[DFT-HSE06] BaCuGa₃ (space group No. 107): DOS within ~0.2 eV of E_F = 0.314 states/eV per atom
[DFT-PBEsol] Sc4TiMnPt6 (space group P-3m1): average volume per atom = 16.7 Å^3/atom
[MS-PBEl] Ag₂Co₂In₃Sb₃ (space group No. 156): DOS within ~0.2 eV of E_F = 0.506 states/eV per atom
[DFT-HSE06] MgMnNb₆ (space group No. 200) (remark: without LO-TO splitting): highest phonon wavenumber at q = 0 (without LO–TO splitting) = 343 cm^-1
[DFT-HSE06] Fe₂Pd₇Pt₃ (space group No. 12), +5.4% shear, axes [010] and [100]: DOS within ~0.4 eV of E_F = 0.505 states/eV per atom, near-E_F spin polarization = -46.73 %, largest atomic spin magnetic moment = 3.816 μ_B, strain energy = 10.91 meV per atom, shear component of the stress tensor = 4.310 GPa
[DFT-HSE06] CCoLa₂Mg (space group No. 123), at 8 GPa: average volume per atom = 19.9 Å^3/atom
[DFT-PBEsol] Au₂MoO₄ (space group No. 227): enthalpy of formation = -0.70 eV per atom
[DFT-HSE06] Zr2NbVO8F2 (space group Cm): average volume per atom = 14.1 Å^3/atom
[DFT (LDA)] BaAgNiAl5 (space group C2/m), +1.5% uniaxial strain along [010]: DOS within ~0.4 eV of E_F = 0.327 states/eV per atom
[MACE-MPA-0 (machine-learned potential)] In₂LaO₆Y (space group No. 123): average volume per atom = 14.4 Å^3/atom
[DFT-HSE06] WO2 (space group Pbcn): DOS within ~0.4 eV of E_F = 0.118 states/eV per atom
[PET-OMat-S+D3(BJ) (machine-learned potential)] C₂₆H₁₀N₄ (space group No. 2), at 6 GPa (remark: without LO-TO splitting): highest phonon wavenumber at q = 0 (without LO–TO splitting) = 3196 cm^-1